{"compound": "polar orthorhombic (Pca21) ZrO2 with Al on 6.25% of the cation sites and compensating vacancies on 1.56% of the O sites, with the dopants filling adjacent cation planes in turn, normal to the polar phase's b axis", "system": "stress-free, Zr30Al2O63 cell, lowest unconstrained path found for polarization reversal in 32 formula units", "method": "r²SCAN", "remark": "not checked against measurements", "switching barrier [meV per formula unit]": 6.8}
{"compound": "Pca21 ZrO2 with N replacing 3.12% of the anions and F replacing 3.12% of the anions", "system": "Zr32O60N2F2 cell at zero stress, coherent polarization reversal via the tetragonal structure", "method": "HSE06 on r2SCAN+rVV10 geometries", "remark": "not checked against measurements", "switching barrier [meV per formula unit]": 46.1}
{"compound": "polar orthorhombic (Pca21) ZrO2 with Si on 3.12% of the cation sites and Ti on 3.12% of the cation sites", "system": "unstressed, one Zr30SiTiO64 SQS, uniform polarization inversion, SA-type oxygen displacement across the cation planes, Pbcm structure on the path", "method": "r²SCAN", "remark": "not checked against measurements; the polar phase is strongly distorted", "switching barrier [meV per formula unit]": 150.6, "energy of the reversed state relative to the start, with the dopants left in place [meV per formula unit]": 10.9, "spontaneous polarization (half the charge switched along c) [μC/cm²]": 79.9}
{"compound": "polar orthorhombic ZrO2 (space group Pca2₁)", "system": "biaxial strain -3% in the (101) film plane, domain-wall-free polarization switching through the t-phase", "method": "r2SCAN+rVV10", "remark": "not checked against measurements", "switching barrier [meV per formula unit]": 29.1, "spontaneous polarization (half the charge switched along c) [μC/cm²]": 60.7, "spontaneous polarization (normal to the film) [μC/cm²]": 45.0}